Calculated properties

| crystal | case | theory | remark | formation energy relative to H₂O(g) and H₂(g) [eV] | change in adsorption energy relative to the clean surface (positive = weaker binding) [eV] |
|---|---|---|---|---|---|
| O* on Ru(10-15) with 14.8 pre-adsorbed O* per nm² | cell cross-section 1.35 nm^2 | r²SCAN+rVV10//rev-vdW-DF2 | the same calculation in rev-vdW-DF2 missed its lab check on clean surfaces; the layer rearranges into a higher form than its reference, and a lower one may exist; the search may have missed a lower arrangement of the layer | 1.83 | 2.66 |